Simulation summary

| Crystal | Space group | System | Theory | Remark | Result |
|---|---|---|---|---|---|
| Ge3C | P-4m2 | neutral Ge vacancy (next to 4 Ge), 32-atom cell | DFT (PBE) | - | mean outward shift of the defect site's first shell of neighbours -0.251 Å; largest shift of a host atom 0.441 Å |
| inverse spinel Cd$_2$SnO$_4$ | Imma, orthorhombic | neutral vacancy on the cadmium sublattice (VCd) (6-fold site), 28 atoms per supercell | revPBE | doubtful | net spin moment of the cell 1.996 μB |
| Pb1 S1 Se1 Sn1 | R3m, rhombohedral | (11-20) slab, 8.4 Å thick | revTPSS | - | ionization energy 4.45 eV |
| CuPt-ordered Ga$_2$PAs | - | (11-20) slab, 9.7 Å thick | HSE06@PBE | - | electron affinity 4.07 eV |
| Ge3 N8 Si3 | Pm, monoclinic | boron substitutional on silicon (BSi) (site 1 of 3), substitution level 1/6 | DFT (r2SCAN) | doubtful | net spin moment of the cell 0.308 μB; largest spin moment on one atom 0.180 μB |
| monteponite (CdO) | - | (110) slab, 6.7 Å thick | PBE+D3 | - | work function 4.92 eV |
| Ge1 S1 Sb2 Te3 | R3m, rhombohedral | - | DFT-LDA | - | lowest optical phonon at the zone centre (negative if imaginary) 39.51 cm⁻¹ |
| Ru-Ni compound RuNi | C2/m, monoclinic | (100) slab, 8.3 Å thick | DFT (PBE) | - | density of states within about 0.2 eV of the Fermi level 1.386 states/eV per atom |
| MnCo2Ge | Fm-3m | neutral Ge vacancy, 32-atom cell | DFT (PBE) | - | mean outward shift of the defect site's first shell of neighbours -0.020 Å; largest shift of a host atom 0.050 Å |
| Pb2TeSe | P4/mmm | - | DFT (PBEsol) | - | highest zone-centre vibration of the computed cell 101.1 cm⁻¹ |
| GeSiO4 | P21 | (001) surface, 21.1 Å film | PW91 | - | electron affinity 5.33 eV |
| tin germanide SnGe$_3$ | C2/m, monoclinic | - | DFT (PBEsol) | - | density of states within about 0.2 eV of the Fermi level 0.088 states/eV per atom |
| tantalum oxide Ta$_2$O$_5$ | Cmmm, orthorhombic | (010) slab, 13.0 Å thick | DFT (r2SCAN) | - | ionization energy 5.87 eV |
| Ta2TiVSi8 | Cm | - | DFT (r2SCAN) | doubtful: it includes the strain energy of another functional's geometry | formation energy -0.31 eV per atom |
| Cd1 Hg3 Se2 Te2 | Cmm2, orthorhombic | antimony substitutional on tellurium (SbTe), substitution level 1/8 | MACE-MPA-0 (machine-learned potential) | - | substitution energy 0.86 eV |
| Pb5 S2 Se3 | C2/m, monoclinic | - | r2SCAN+rVV10 | doubtful: it includes the strain energy of another functional's geometry | formation energy -0.69 eV per atom |